Calculated properties

Q: What does r2SCAN give for an isolated sheet of PdTa2S6?
A: The work function is 5.61 eV.

Task: estimate the r2SCAN result for Hf2Zr3N5 (Immm) (remark: doubtful: it includes the strain energy of another functional's geometry).
Answer: energy of formation -1.99 eV per atom

Task: estimate the r2SCAN result for Nb substituting for Hf (6-fold site) in Hf2Zr2N3 (R3m) (1 in 8) (remark: doubtful: it includes the strain energy of another functional's geometry).
Answer: substitution energy 1.54 eV

Q: What does LDA give for PbSO3 (P21/m) (remark: doubtful: it includes the strain energy of another functional's geometry)?
A: The energy of formation is -1.61 eV per atom.
In the lab, PbSO3 (phase not stated) shows a formation enthalpy of -669.9 kJ/mol (298 K).